Computed values

According to transition-state theory on optB88-vdW//r2SCAN+rVV10, the reaction triazole → C2H3N3* (with its ring open; triazole = 1,2,4-triazole) on bare W(110) (1.13 nm² cell, gas at 10 Pa) (remark: r2SCAN+rVV10 missed its lab check on sticking probabilities; with estimated vibrations) has a base-10 logarithm of the unimolecular rate constant from the adsorbed state in s⁻¹ at 250 °C of 12.7.

At the r2SCAN level, a Ga atom (bonded to 4 O; 3.37 Å from the defect) at an O vacancy holding one H (charge -1; as H on metal; the missing O was bonded to 1 In and 2 Zn; nearest metals Zn at 1.2 Å, In at 1.9 Å, Zn at 2.1 Å, Ga at 3.1 Å and Zn at 3.7 Å) in low-density non-crystalline InGaZnO4 (mass density 5.53 g/cm³) (remark: such values missed their lab check; a learned potential made the glass; metals trap two of the electrons, and in HSE06 such forms are almost never as stable as charge +1; includes a lasting rearrangement of the glass; the sign means little, as η is near 1) shows a ⁷¹Ga quadrupolar coupling constant C_Q of -19.5 MHz and an EFG tensor asymmetry of 0.93.

According to r2SCAN+rVV10, Sb(OEt)3 adsorbed on bare Cu(111) (associative (non-dissociative) adsorption at 0.67 nm⁻²) (remark: this method missed its lab check; partly dissociated, with a bond stretched by over 18%) has an adsorption energy E_ads (negative = exothermic) of -2.25 eV.

At the LDA on r2SCAN+rVV10 geometries level, a free-standing (-111) film of 6 cation layers cut from monoclinic (P21/c) Hf0.5Zr0.5O2 (Hf and Zr in alternate planes, bare, doped with 1 La for Hf and 1 interstitial H per 44 Å² cell, dopants in the outermost cation layer) (remark: the same calculation in r2SCAN+rVV10 missed its lab check) shows a segregation energy, E(La at site) − E(La at slab centre) of -2.489 eV per La.

At the CCSD(T)//ωB97X-D3(BJ) level, the fragmentation of an isolated CH3CF2CH3 molecule into CH3CF2⁻ and CH3 upon electron attachment (parent molecule: 2,2-difluoropropane) (remark: not checked against measurements) shows an Eth (thermochemical, 0 K) of 3.35 eV.

At the r2SCAN-D4//ωB97X-D3(BJ) level, the gas-phase dissociative electron attachment e⁻ + Si(iPr)Cl2 → Si(iPr)Cl⁻ + Cl (remark: not checked against measurements) shows an Eth (thermochemical, 0 K) of 2.59 eV.

According to DD-RSH-CAM, a Cl dopant on an As site (ClAs) in cubic BAs has a luminescence band width at 300 K for capture of an electron by the defect with charge +1 of 0.18 eV.

At the rev-vdW-DF2 level, the transition state for C diffusion into Si-terminated Mo3Si(110) (1.5 C/nm², most stable subsurface site at depth ≤ 2.15 Å ↔ most stable site at depth 2.15–4.3 Å) shows a signed vertical distance of C above the clean slab's top atoms of -3.15 Å, a shortest C–Si distance of 1.77 Å, a shortest C–Mo distance of 1.94 Å and a net Bader charge of C of -1.69 e.